- P21/c ZrO2 with 3.12% of the cations replaced by Mg, charge-balanced by O vacancies at 1.56% site concentration, film constrained in plane to the (001) net of the polar phase, biaxially strained by -2%, own lowest-energy orientation, alloy modeled by one Zr31MgO63 SQS: r²SCAN+rVV10 (remark: not checked against measurements) shortest axis of the pseudocubic unit cell 4.957 angstrom, intermediate edge length of the pseudocubic cell 5.156 angstrom, longest pseudocubic lattice parameter 5.377 angstrom
- Y,Ge-codoped t-ZrO2 (P42/nmc) with 6.25% Y and 3.12% Ge on the cation sublattice and 1.56% of O sites vacant for charge compensation, fully relaxed, single Zr29Y2GeO63 SQS: r²SCAN+rVV10 (remark: not checked against measurements) shortest axis of the pseudocubic unit cell 5.101 angstrom, intermediate edge length of the pseudocubic cell 5.101 angstrom, longest pseudocubic lattice parameter 5.167 angstrom
- antipolar orthorhombic (Pbca) ZrO2 with Sr on 9.38% of the cation sites and compensating vacancies on 4.69% of the O sites, stress-free, one quasi-random Zr29Sr3O61 cell: r²SCAN+rVV10 (remark: not checked against measurements) shortest axis of the pseudocubic unit cell 5.067 angstrom, intermediate edge length of the pseudocubic cell 5.174 angstrom, longest pseudocubic lattice parameter 5.295 angstrom
- polar o-Hf0.5Zr0.5O2 with 6.25% of the cations replaced by Sc and 1.56% of the O sites left vacant as compensation, film constrained in plane to the (001) net of the polar phase, biaxially strained by +1%, own lowest-energy orientation, alloy modeled by one Hf15Zr15Sc2O63 SQS: r²SCAN+rVV10 (remark: not checked against measurements) shortest axis of the pseudocubic unit cell 5.015 angstrom, intermediate edge length of the pseudocubic cell 5.090 angstrom, longest pseudocubic lattice parameter 5.293 angstrom